{"formula": "H₂RbSi", "sg": "C2", "case": "+1% biaxial strain in the (100) plane", "xc": "PBEsol", "minimum optical phonon frequency ω_min at the Γ point (imaginary modes negative) [cm-1]": 55.47, "average high-frequency dielectric constant": 3.534, "direction-averaged n(0)": 1.880}
{"formula": "LiNbO3-type magnesium titanium trioxide", "sg": "R3c", "case": "-1% biaxial strain in the (10-10) plane", "xc": "DD-r²SCANH", "calculated smallest valence-to-conduction band gap at the same k-point [eV]": 6.035, "experiment": "unstrained MgTiO3 (R-3): band gap = 3.7 eV (298 K)"}
{"formula": "zinc metasilicate", "sg": "Amm2", "xc": "r2SCAN", "average electron effective mass [mₑ]": 0.43}
{"formula": "C₂RhY", "sg": "Amm2", "xc": "SCAN+rVV10", "remark": "doubtful: it includes the strain energy of another functional's geometry", "formation enthalpy [eV atom⁻¹]": -0.48}
{"formula": "InKO₂", "sg": "P3̄m1", "xc": "SevenNet-0 (machine-learned potential)", "formation enthalpy [eV atom⁻¹]": -1.55}
{"formula": "Br₆PdTl₂", "sg": "Fm3̄m", "xc": "HSE06", "VRH Poisson's ratio": 0.305, "polycrystalline longitudinal sound velocity [km s⁻¹]": 1.948, "speed of sound (shear waves, polycrystal) [km s⁻¹]": 1.031, "elastic Debye temperature θ_D [K]": 108.5}
{"formula": "AuCs₅O₂Te", "sg": "P4/mmm", "xc": "LAK", "average electron effective mass [mₑ]": 1.02}
{"formula": "H₄KNaRb₂", "sg": "Cmmm", "xc": "revPBE0", "V/N [A^3/atom]": 24.5}
{"formula": "zinc germanium dinitride", "sg": "R3̄m", "xc": "PET-OMAD-S+D3(BJ) (machine-learned potential)", "incompressibility [GPa]": 218}
{"formula": "AgInSrZn₂", "sg": "Imm2", "xc": "r2SCAN", "EPC constant λ": 0.567, "electronic mean free path at T = 300 K [nm]": 6.701}
{"formula": "Mo₂N₃Zr", "sg": "P4/nmm", "xc": "PBEsol", "minimum optical phonon frequency ω_min at the Γ point (imaginary modes negative) [cm-1]": -157.8}
{"formula": "CdMgSe₆Zn₄", "sg": "Pmm2", "xc": "r2SCAN", "V/N [A^3/atom]": 24.3}